Simulation summary

formula	system	functional	remark	shortest Cu–Cu bond [Å]	max. Cu-Cu bond distance [Å]	bond length between surface Cu and adsorbate As [Å]
bare Cu(111)	surface Cu atom (bonded to 9 Cu, and to As of the adsorbate; level with the adsorbate-free surface's top heavy atom) beside intact adsorbed AsCl3, coverage 1.14 per nm²	r2SCAN+rVV10	at best metastable, as a reacted form is lower	2.48	2.58	2.32